HSE predicts that Ag2HgGeSe4 (Pmn21) has a calculated lowest direct bandgap of 0.592 eV.

r²SCAN predicts that W2Mo2CrN5 (P3m1) ([0001] axis strained uniaxially by +1.5%) has a mean lateral strain ε_lat of -0.355 %.

GGA-PBEsol gives Rh2CuAl4 (R-3m) a density of electronic states g(E) within roughly 0.2 eV on either side of the Fermi level of 0.284 states/eV per atom.

BLYP gives FeCo4Si2 (R-3m) a density of electronic states g(E) within roughly 0.2 eV on either side of the Fermi level of 0.530 states/eV per atom, a near-E_F spin polarization of -22.05 % and a highest spin moment of any atom of 2.547 Bohr magnetons.